Formula & Case & Theory & Remark & Harmonic wavenumber [cm-1] \\
\hline
α-cristobalite SiO$_2$(101) surface with 4.9 single silanol groups per nm² & band of the O-H stretch of hydrogen-bonded OH bonded to Si (the higher in wavenumber of 2 such; one mode per cell) at the reacting site after the step O-H* + HfCp(NMe2)3 → O-Hf(C5H5)(NMe2)2* + HNMe2, in-plane cell area of 1.6 nm² & rev-vdW-DF2 & such values missed their lab check in r2SCAN+rVV10; the product may have lower forms & 3344 \\
hydroxylated m-HfO$_2$(-111) surface (OH coverage: 2.3 nm⁻² terminal, 2.3 nm⁻² bridging) & band of the bend of OH bonded to two Hf (the higher in wavenumber of 2 such; one mode per cell) at the reacting site after the step O-H* + SiMe2(NMe2)2 → O-SiMe2(NMe2)* + HNMe2, in-plane cell area of 1.3 nm² & DFT (PBEsol) & such values missed their lab check in r2SCAN+rVV10; the product may have lower forms & 947 \\